Pt6AgZn10 [P-31m] was studied in DFT-r2SCAN, where its ε_2^inter(0.5 eV) equals 156, its ε_2^inter(0.75 eV) equals 69, its ε_2^inter(1 eV) equals 47, its ε_2^inter(1.25 eV) equals 25, its ε_2^inter(1.5 eV) equals 16 and its ε_2^inter(2 eV) equals 8.7.
Within DFT-r2SCAN, Hf3Ru4Ge [Pmmm] is found to have a mean atomic volume of 16.0 Å³ per atom.
Mg3PdGa12 [P4/mmm] was studied in DFT-r2SCAN, where its R at λ = 450 nm equals 83 %, its R at λ = 550 nm equals 84 %, its R at λ = 633 nm equals 86 % and its R at λ = 650 nm equals 87 %.
Ca2PdP3 [Fmmm] was studied in DFT-r2SCAN, where its ε_2^inter(0.5 eV) equals 6.4, its ε_2^inter(0.75 eV) equals 5.2, its ε_2^inter(1 eV) equals 15, its ε_2^inter(1.25 eV) equals 9.9, its ε_2^inter(1.5 eV) equals 8.8 and its ε_2^inter(2 eV) equals 10.
Within DFT-r2SCAN, GdThB8 [Cmmm] is found to have a principal component of the electric field gradient at the gadolinium site of -5.65 ×10²¹ V/m², an asymmetry parameter of the electric field gradient at Gd of 0.93, a magnitude of C_Q(Gd) of 174 MHz, a highest zero-field quadrupole resonance frequency of the Gd nuclei of 98.5 MHz, a principal component of the electric field gradient at the thorium site of 18.6 ×10²¹ V/m² and an asymmetry parameter of the electric field gradient at Th of 0.48.
Mo2MnB2 [Immm] was studied in DFT-r2SCAN, where its ε_2^inter(3 eV) equals 20 and its ε_2^inter(5 eV) equals 13.
Within DFT-r2SCAN, Ta3Nb2Fe2 [I4/mmm] is found to have a L* of 83, a color coordinate a* of 0.00, a CIELAB b* (+ yellow, − blue) of 5 and a colour coordinate C* (CIELAB) of 5.
Within DFT-r2SCAN, CaNiPdGa2 [I-4m2] is found to have a Ga 4p electron count per atom (filled states) of 2.5 and a Ga 4p-band center vs. E_F (occupied states) of -2.80 eV.
ordered K1.5Na1.5NO4 [Pbcn] was studied in DFT-r2SCAN, where its hole effective mass along [100] equals 11 m_e, its hole mass along the b-axis equals 12 m_e and its effective mass of holes in the c direction equals 14 m_e.
La2Be2SiO7 [P-421m] was studied in DFT-r2SCAN, where its closest Be–O contact distance equals 1.57 Å, its closest Si–O contact distance equals 1.64 Å and its closest La–O contact distance equals 2.37 Å.
NiAg3Al6 [Pnnm] was studied in DFT-r2SCAN, where its Ni-3d N(E_F) per eV per Ni atom equals 0.27, its Ag-4d N(E_F) per eV per Ag atom equals 0.039 and its Al-3p N(E_F) per eV per Al atom equals 0.21.
CuAgAuAl [F-43m] was studied in DFT-r2SCAN, where its ε_2^inter(0.5 eV) equals 48, its ε_2^inter(0.75 eV) equals 9.7, its ε_2^inter(1 eV) equals 3.8, its ε_2^inter(1.25 eV) equals 1.9, its ε_2^inter(1.5 eV) equals 1.1 and its ε_2^inter(2 eV) equals 0.59.
Ni3Rh3Pt [R-3] was studied in DFT-r2SCAN, where its formation energy per atom equals 0.00 eV/atom.
Cs3Rb(O2)4 [I-42m] was studied in DFT-HSE06, where its theoretical smallest direct gap equals 2.48 eV.
Within DFT-r2SCAN, RuRhAl2 [Fm-3m] is found to have an ε_1 at 633 nm of 3.2 and an ε_2 at 633 nm of 9.1.
Within DFT-r2SCAN, LiB5O7(OH)2 [P21/c] is found to have a first-order pressure coefficient of the electronic gap of 140 meV/GPa, a theoretical band gap volume deformation potential of -3.53 eV, a theoretical change in the smallest direct energy gap per unit volumetric strain of -3.47 eV and a K of 25.3 GPa.